First-principles data

* nitrogen substituting for oxygen near the interface of amorphous HfO2 on amorphous InGa3Zn2O8, site with 2 Ga and 1 Hf neighbors in amorphous InGa3Zn2O8, 1.5 Å away from interface 1: hybrid DFT (HSE06) (remark: one site in one model; the glass itself may hold the carrier; includes a wider rearrangement of the stack; not converged with the cell's size; its depth differs with its charge; this method missed its lab check; includes rebonding) vertical level above valence band of amorphous InGa3Zn2O8 (charge +5 to +4) 3.84 eV, relaxation energy after the vertical transition (charge +5 to +4) 1.36 eV, mass-weighted displacement ΔQ between the charge states (+5/+4) 7.0 amu^½ Å